With B2GP-PLYP-D3(BJ)//ωB97X-D3(BJ), we obtain for the gas-phase dissociative electron attachment e⁻ + SeH(SiMe3) → Se(SiMe3)⁻ + H (remark: not checked against measurements) a thermochemical threshold at 0 K of 0.79 eV. Calculations on the electron-induced loss of a singly charged hydrogen cation from gas-phase AlH(SiH3) leaving neutral Al(SiH3) and 2 free electrons with B2GP-PLYP-D3(BJ)//ωB97X-D3(BJ) (remark: not checked against measurements) yield a thermochemical threshold at 0 K of 15.71 eV.